[rev-vdW-DF2] amorphous SiO2 with 4.1 OH per nm², band of the bend of CH bonded to two C (mixed with the C-C stretch of CH bonded to two C; the highest in wavenumber of 6 such; one mode per cell) at the reacting site after the step O-H* + SiPh(OMe)3 → O-SiPh(OMe)2* + MeOH, 1.5 nm² cell (remark: not checked against measurements; one small patch, and a learned potential made the glass; the product may have lower forms): infrared intensity (per cell, field normal to the surface) = 0.1 km/mol
[r2SCAN+rVV10] fully H-covered Si(111) surface (one terminal H per first-layer Si), band of the bend of SiH bonded to three Si (18 modes per cell), cell covering 1.2 square nanometres (remark: not checked against measurements; this method's intensities are noisy on Si and Ge, and weak ones by twofold or more): infrared intensity (per cell, field normal to the surface) = 0.1 km/mol